Computed values

| Compound | Symmetry | Functional | Result |
|---|---|---|---|
| Ba$_{11}$W$_{4}$O$_{23}$ (barium tungsten oxide) | P1, no. 1 | r2SCAN + spin-orbit coupling | spin splitting ΔE$_{VB}$ 3 meV; spin-splitting energy ΔE (CB) 10 meV; linear spin-splitting coefficient of the conduction band 0.11 eV Å |
| MgSe | I4/m | r2SCAN + spin-orbit coupling | spin splitting ΔE$_{VB}$ 0.00 meV; valence-band spin-splitting constant 0.00 eV Å; spin-splitting energy ΔE (CB) 0.00 meV; linear spin-splitting coefficient of the conduction band 0.00 eV Å |
| Na$_{2}$VO$_{2}$(PO$_{4}$) | P2$_{1}$/c, no. 14 | r2SCAN + spin-orbit coupling | spin splitting ΔE$_{VB}$ 0.00 meV; valence-band spin-splitting constant 0.00 eV Å; spin-splitting energy ΔE (CB) 0.00 meV; linear spin-splitting coefficient of the conduction band 0.00 eV Å |
| C$_{24}$H$_{20}$O$_{10}$S$_{2}$ | P-1, no. 2 | r2SCAN + spin-orbit coupling | spin splitting ΔE$_{VB}$ 0.00 meV; valence-band spin-splitting constant 0.00 eV Å; spin-splitting energy ΔE (CB) 0.00 meV; linear spin-splitting coefficient of the conduction band 0.00 eV Å |